We ran r2SCAN on La2CdBi4 in I-4m2 (no spin) and found that its shear modulus is 19 GPa and its Young's modulus is 51 GPa.
When TaVW2 in Immm is calculated with r2SCAN, the formation energy is -0.06 eV/atom.
We ran r²SCANh on O6Pb2SnTi in P4mm and found that its magnetic moment is 0.00 μB/atom.
When As4Cs2WZn2 in P42/mcm is calculated with r²SCAN+rVV10, the magnetic moment is 0.00 μB/atom.
We ran r2SCAN on L21 InPd2Ti and found that its magnetic moment is 0.00 μB/atom.
When Br2ClP in P212121 is calculated with r²SCAN+D4, the magnetic moment is 0.00 μB/atom.
We ran r2SCAN on CsNbO6Te in Ima2 and found that its bulk modulus is 121 GPa.
We ran r2SCAN on BBe2Co4Si in I4/mmm and found that its formation energy is -0.27 eV/atom.